Crystal  Case  Method  Remark  Result
zincblende SiGe  C–vacancy complex (C_Si–Va_Si), an ordered alloy, net spin 1 μB at charge +1 and 0 μB at charge 0  hybrid DFT (HSE06)  the same atoms are lower as another defect; the spin is unsure; may be a broken-symmetry spin state  (+/0) defect level above the top of the valence band 0.10 eV; donor ionization energy (+/0) 0.99 eV
NO at an selenium site in freestanding monolayer 2H-WSe2  -  r²SCAN+rVV10  such values missed their lab check  (+/0) defect level above the top of the valence band -0.12 eV; donor ionization energy (+/0) 1.82 eV; ε(+1/0) vs. vacuum -5.47 eV; acceptor ionization energy (0/−) 0.99 eV; (0/−) defect level below the bottom of the conduction band 0.71 eV; ε(0/-1) vs. vacuum -4.36 eV
monoclinic hafnium oxide  interstitial Ru atom (Ru_i)  G0W0@r²SCAN + r²SCAN relaxation energies  a lower state may be missing; less sure for a partly filled d or f shell; the host's gap may be too narrow; not converged with the cell's size; not checked against measurements  (2+/+) defect level above the top of the valence band 2.79 eV; (+/0) defect level above the top of the valence band 3.93 eV; (0/2−) defect level above the top of the valence band 5.00 eV
cubic boron arsenide  vacant As site (Va_As), in its lowest form at each charge  DD-r²SCAN  the same atoms are lower as another defect; the spin is unsure; not checked against measurements  acceptor ionization energy (0/−) 0.96 eV; pressure coefficient of the (0/-1) charge transition level with respect to the valence band edge -2 meV/GPa; rate of change with pressure of EC − ET for the (0/-1) level -4 meV/GPa